With r2SCAN, we obtain for vacancy-mediated migration of W in AuAl2 (purple gold) (Fm-3m) (Al-substitutional, in a pair with V_Al, rich limits at Δμi = 0 or zero vacancy formation energy, whichever is reached first, without other compounds) (remark: this method missed its lab check; diffusion in real samples may be far faster) a diffusion activation energy at the equilibrium vacancy concentration under Au-rich conditions of 2.59 eV and a diffusion activation energy at the equilibrium vacancy concentration under Al-rich conditions of 3.32 eV.
With PBEsol on r2SCAN geometries, we obtain for vacancy-mediated migration of Ag in TiSi (titanium monosilicide) (Pnma) (replacing silicon, paired with a silicon vacancy, axes b < c < a, rich limits from the pure elements or spontaneous vacancy formation, competing compounds not considered) (remark: the same calculation in r2SCAN missed its lab check; an upper bound; diffusion in real samples may be far faster) a diffusion activation energy at the equilibrium vacancy concentration under Ti-rich conditions of 4.16 eV and a diffusion activation energy at the equilibrium vacancy concentration under Si-rich conditions of 5.87 eV.
Calculations on Mn migration by the vacancy mechanism in MoSi2 (I4/mmm) (on Mo's site, paired with a vacancy of Mo, rich limits set by the pure elements or spontaneous vacancies, ignoring other compounds) with r2SCAN (remark: this method missed its lab check; may not be converged with the cell's size; an upper bound; a lower path may be missing; diffusion in real samples may be far faster) yield a diffusion activation energy at the equilibrium vacancy concentration under Mo-rich conditions of 10.16 eV and a diffusion activation energy at the equilibrium vacancy concentration under Si-rich conditions of 8.75 eV.
With RPBE on r2SCAN geometries, we obtain for Cr migration by the vacancy mechanism in Nb4N3 (I4/mmm) (on Nb's site, paired with a vacancy of Nb, rich limits set by the pure elements or spontaneous vacancies, ignoring other compounds) (remark: the same calculation in r2SCAN missed its lab check; diffusion in real samples may be far faster) a diffusion activation energy at the equilibrium vacancy concentration under Nb-rich conditions of 4.42 eV and a diffusion activation energy at the equilibrium vacancy concentration under N-rich conditions of 3.04 eV.
With r2SCAN, we obtain for vacancy-mediated migration of Bi in NbAl3 (niobium trialuminide) (I4/mmm) (Al-substitutional, in a pair with V_Al, rich limits at Δμi = 0 or zero vacancy formation energy, whichever is reached first, without other compounds) (remark: this method missed its lab check; diffusion in real samples may be far faster) a diffusion activation energy at the equilibrium vacancy concentration under Nb-rich conditions of 2.10 eV and a diffusion activation energy at the equilibrium vacancy concentration under Al-rich conditions of 2.74 eV.
With RPBE on r2SCAN geometries, we obtain for vacancy-mediated migration of Mg in Ta2N (ditantalum nitride) (P-31m) (Ta-substitutional, in a pair with V_Ta, rich limits at Δμi = 0 or zero vacancy formation energy, whichever is reached first, without other compounds) (remark: the same calculation in r2SCAN missed its lab check; diffusion in real samples may be far faster) a diffusion activation energy at the equilibrium vacancy concentration under Ta-rich conditions of 5.84 eV and a diffusion activation energy at the equilibrium vacancy concentration under N-rich conditions of 4.66 eV.
Calculations on vacancy-mediated migration of Ni in Mo3Si (trimolybdenum silicide) (Pm-3n) (Mo-substitutional, in a pair with V_Mo, rich limits at Δμi = 0 or zero vacancy formation energy, whichever is reached first, without other compounds) with RPBE on r2SCAN geometries (remark: the same calculation in r2SCAN missed its lab check; an upper bound; diffusion in real samples may be far faster) yield a diffusion activation energy at the equilibrium vacancy concentration under Mo-rich conditions of 3.59 eV and a diffusion activation energy at the equilibrium vacancy concentration under Si-rich conditions of 3.19 eV.
Calculations on vacancy-mediated migration of Sn in RhAl (rhodium aluminide) (Pm-3m) (Al-substitutional, in a pair with V_Al, rich limits at Δμi = 0 or zero vacancy formation energy, whichever is reached first, without other compounds) with optB86b-vdW on r2SCAN geometries (remark: the same calculation in r2SCAN missed its lab check; diffusion in real samples may be far faster) yield a diffusion activation energy at the equilibrium vacancy concentration under Rh-rich conditions of 1.69 eV and a diffusion activation energy at the equilibrium vacancy concentration under Al-rich conditions of 3.42 eV.
Calculations on vacancy-mediated migration of Zr in Hf (hafnium) (P6_3/mmc) (on the Hf sublattice, in a pair with one Hf vacancy) with RPBE on r2SCAN geometries (remark: the same calculation in r2SCAN missed its lab check on differences between solutes) yield an intrinsic diffusion activation energy (equilibrium vacancies) of 3.20 eV and a Q at fixed vacancy concentration of 0.95 eV.
With r2SCAN, we obtain for vacancy-mediated migration of Fe in CoSi2 (cobalt disilicide) (Fm-3m) (Co-substitutional, in a pair with V_Co, rich limits at Δμi = 0 or zero vacancy formation energy, whichever is reached first, without other compounds) (remark: this method missed its lab check; an upper bound; a lower path may be missing; diffusion in real samples may be far faster) a diffusion activation energy at the equilibrium vacancy concentration under Co-rich conditions of 4.28 eV and a diffusion activation energy at the equilibrium vacancy concentration under Si-rich conditions of 3.05 eV.
With optB86b-vdW on r2SCAN geometries, we obtain for vacancy-mediated migration of Sc in NiAl (nickel monoaluminide) (Pm-3m) (Ni-substitutional, in a pair with V_Ni, rich limits at Δμi = 0 or zero vacancy formation energy, whichever is reached first, without other compounds) (remark: the same calculation in r2SCAN missed its lab check; an upper bound; diffusion in real samples may be far faster) a diffusion activation energy at the equilibrium vacancy concentration under Ni-rich conditions of 3.41 eV and a diffusion activation energy at the equilibrium vacancy concentration under Al-rich conditions of 2.34 eV.
Calculations on vacancy-mediated migration of Mn in Ni3Si (trinickel silicide) (Pm-3m) (Ni-substitutional, in a pair with V_Ni, rich limits at Δμi = 0 or zero vacancy formation energy, whichever is reached first, without other compounds) with PBEsol on r2SCAN geometries (remark: the same calculation in r2SCAN missed its lab check; an upper bound; diffusion in real samples may be far faster) yield a diffusion activation energy at the equilibrium vacancy concentration under Ni-rich conditions of 2.80 eV and a diffusion activation energy at the equilibrium vacancy concentration under Si-rich conditions of 2.09 eV.
Calculations on vacancy-mediated migration of Pt in V2N (divanadium nitride) (P-31m) (at a V lattice site with a paired V vacancy, rich limits bounded by the pure elements or by spontaneously forming vacancies, no competing compounds included) with optB86b-vdW on r2SCAN geometries (remark: the same calculation in r2SCAN missed its lab check; diffusion in real samples may be far faster) yield a diffusion activation energy at the equilibrium vacancy concentration under V-rich conditions of 4.98 eV and a diffusion activation energy at the equilibrium vacancy concentration under N-rich conditions of 3.33 eV.